amorphous SiO2 with 4.1 OH per nm², reaction [C4H12NSi]* + Mo(CO)6 → [C4H12NSi]Mo(CO)5* + CO at a full inhibitor layer of bis(dimethylamino)dimethylsilane (bound by SiMe2(NMe2)2 + H* → SiC4H12N* + C2H7N; 2.1 per nm²), less one molecule per cell,, 1.45 nm² cell / ωB97M-V//r2SCAN+rVV10 (remark: not checked against measurements; an unconfirmed saddle; one patch of a glass that a learned potential made; the reference layer relaxed to a lower form; the slab has a lower form) / transition-state energy relative to the separated reactants 1.07 eV / activation energy from the adsorbed state 1.72 eV
amorphous Si3N4 with 4.3 NH2 and 4.3 NH per nm², reaction [C4H10N]H* + Ru(EtCp)2 → [C4H10N]Ru(EtCp)* + EtCpH (Ru(EtCp)2 = bis(ethylcyclopentadienyl)ruthenium) at a full inhibitor layer of butylamine (bound by BuNH2 → C4H11N*; 1.7 per nm²), 1.16 nm² cell / optB88-vdW//r2SCAN+rVV10 (remark: not checked against measurements; a spectator ligand has slipped on or left its metal; an unconfirmed saddle; its edge-sharing tetrahedra may be unusually reactive; one patch of a glass that a learned potential made; other bonds change too; the slab has a lower form) / transition-state energy relative to the separated reactants 2.08 eV / activation energy from the adsorbed state 3.45 eV